With GGA-PBEsol, we obtain for the (021) surface of Ba2Sr3Pd in Cmcm a surface energy σ of 0.37 J/m2.